DFT results

hexagonal GaN, substitutional Ir on the Ga site, most stable configuration of each charge state by HSE06 (remark: not checked against measurements) => relaxation volume at charge +2, Fermi level at the top of the valence band 5.1 Å3, V<sub>rel</sub> (q = +2, E<sub>F</sub> = CBM) 17.3 Å3, slope of defect formation energy vs. (001) biaxial tensile strain, charge state +2, Fermi level at VBM -161 meV/%, dE_f/dε (uniaxial stress ∥ [100], tensile ε > 0, q = +2, E<sub>F</sub> = E<sub>VBM</sub>) -55 meV/%
Zr(NMe2)4 adsorbed on 4H-SiC(0001), with one H on each top Si atom, non-dissociative adsorption, θ = 1.02 nm⁻² by r2SCAN+rVV10 => net Bader charge of the adsorbate 0.00 e, E<sub>vac</sub>(after adsorption) − E<sub>vac</sub>(before adsorption) -0.05 eV
amorphous Ga-Zn oxide (Ga:Zn = 1:2), Zn atom (bonded to 3 O; to 4 O without the defect; 3.94 Å from the defect) at an O vacancy (charge +2; the missing O was bonded to 3 Zn; nearest metals Zn at 2.1 Å, Zn at 2.7 Å, Zn at 2.7 Å, Ga at 3.2 Å and Zn at 3.3 Å) by LAK on r2SCAN geometries (remark: such values missed their lab check; a learned potential made the glass; includes a lasting rearrangement of the glass) => ⁶⁷Zn quadrupolar coupling constant C_Q 48.5 MHz
freestanding (100)-oriented ZrO<sub>2</sub> thin film 6 cation layers thick, cut from the ferroelectric orthorhombic Pca2_1 phase, polar axis [001], 1 added O (peroxo) per side per 26 Å² cell by PBEsol on r2SCAN+rVV10 geometries (remark: not checked against measurements; the bare film is only metastable; it may have no barrier to the lower form; only metastable) => ΔE per O added as peroxide (from bare film + O<sub>2</sub>, ΔE < 0 favourable) -0.097 eV